compound	system	method	remark	quadrupole coupling eQVzz/h of ⁹¹Zr [MHz]
monoclinic zirconium dioxide	complex of Ta on the Zr site and Hf on the Zr site, charge 0, spin 1/2, about C1 symmetry, nucleus: Zr with 7 O at 2.05 to 2.29 Å, 3.44 Å from the atom with the most spin	DD-PBE0 on HSE06 geometries	not checked against measurements	-22.4